V$_2$N (space group P$\bar{3}$1m, No. 162), vacancy-mediated migration of Mo, V-site substitutional–vacancy pair, vacancy also on the V site
functional: PBEsol on r²SCAN geometries
remark: not checked against measurements; a lower path may be missing; activation energies built on it missed their lab check
migration energy in the (001) plane: 2.74 eV
E$_m$ (3D), upper bound: 3.16 eV
highest saddle-point energy for solute jumps, relative to the most stable solute–vacancy pair: 2.54 eV

anatase TiO$_2$, Ca diffusing interstitially, path: the lowest for long-range travel, charge +2
functional: DFT-r2SCAN
remark: not checked against measurements
activation barrier for hopping: 0.79 eV

Ti$_2$AlC (space group P6$_3$/mmc, No. 194), vacancy-mediated migration of Ge, Al-site substitutional–vacancy pair, vacancy also on the Al site
functional: RPBE on r²SCAN geometries
remark: not checked against measurements; activation energies built on it missed their lab check
migration energy in the (001) plane: 0.86 eV
highest saddle-point energy for solute jumps, relative to the most stable solute–vacancy pair: 0.66 eV

diffusion of the interstitial O in bulk MnP-type NiSi
functional: DFT-r2SCAN
remark: not checked against measurements; some host atoms leave their sites in the lowest form
barrier to migration: 0.56 eV

NiSi2 (space group Fm-3m), Pd migration by the interstitial mechanism
functional: optB86b-vdW on r²SCAN geometries
remark: not checked against measurements
migration energy for three-dimensional diffusion: 1.44 eV
solution energy at the highest saddle point, relative to bulk Pd: 2.88 eV

RuAl (space group Pm$\bar{3}$m, No. 221), vacancy-mediated migration of Re, Al-site substitutional–vacancy pair, vacancy also on the Al site
functional: RPBE on r²SCAN geometries
remark: not checked against measurements; activation energies built on it missed their lab check
migration energy for three-dimensional diffusion: 4.33 eV
highest saddle-point energy for solute jumps, relative to the most stable solute–vacancy pair: 4.33 eV

NbC (space group Fm$\bar{3}$m, No. 225), Na diffusing interstitially
functional: optB86b-vdW on r²SCAN geometries
remark: not checked against measurements; sensitive to the numerical settings
migration energy for three-dimensional diffusion: 1.49 eV
solution energy at the highest saddle point, relative to bulk Na: 10.71 eV
migration barrier for purely interstitial diffusion, without occupying a host lattice site: 0.83 eV

diffusion of the B interstitial or interstitialcy along the Σ3 (112)[1-10] symmetric tilt grain boundary in diamond-cubic Si, charge +1
functional: DD-PBE0
remark: not checked against measurements; no finite-size charge correction
activation energy for migration along [1$\bar{1}$0]: 1.47 eV
activation energy for migration along [11$\bar{1}$]: 1.65 eV
lowest-direction migration energy relative to bulk: 0.65 eV